First-principles data

formula; system; method; remark; result
a-InGaO (In:Ga = 1:1); "In atom (bonded to 6 O; 2.84 Å from the defect) at an O vacancy holding two H (charge 0; as two H on metals; the missing O was bonded to 1 In and 2 Ga; nearest metals Ga at 1.8 Å, In at 2.1 Å, Ga at 2.9 Å, Ga at 3.0 Å and Ga at 3.3 Å)"; LAK on r²SCAN geometries; "such values missed their lab check, which had only other elements; a learned potential made the glass; includes a lasting rearrangement of the glass"; quadrupole coupling C_Q of ¹¹⁵In 308 MHz
a-InGaZnO4 (low density, 5.24 g/cc); "O atom (bonded to 1 In, 1 Ga and 1 Zn; 3.77 Å from the defect) at interstitial H (charge -1; as a hydroxyl; nearest metals Zn at 2.5 Å, In at 2.5 Å, In at 2.6 Å, Zn at 2.6 Å and In at 3.6 Å)"; r²SCAN; "such values missed their lab check; a learned potential made the glass; metals trap two of the electrons, and in HSE06 such forms are almost never as stable as charge +1; includes a lasting rearrangement of the glass"; "quadrupole coupling C_Q of ¹⁷O 4.21 MHz; field-gradient asymmetry η 0.37"
additional germanium atom in the amorphous InGaZnO4 matrix; Fermi level in the centre of the gap; DD-PBE0 on r²SCAN geometries; "not checked against measurements; a learned potential made the glass; the cell was lower at charge +3, which isn't counted"; most stable charge state 4 e
a-ZrO2 on a-Al2O3; "Zr atom (bonded to 7 O at 2.08 to 2.40 Å; 6.0 Å into the amorphous ZrO2 from the interface) in a stack"; HSE; one small model of the interface; intrinsic-atomic-orbital (IAO) charge of Zr (ground state) 1.59 e